r²SCAN+SOC run on triclinic Ag2HgSe2 in P-1, triclinic, substitutional Zn on the Ag site (Zn(Ag)), 1/14 substitution (remark: doubtful: it includes the strain energy of another functional's geometry) finished: substitution energy = 0.47 eV
PET-OMat-S (machine-learned potential) run on tetragonal In6P2As3Sb in P-4m2, tetragonal, substitutional Sn on the Sb site (Sn(Sb)), 1/4 substitution finished: substitution energy = 0.53 eV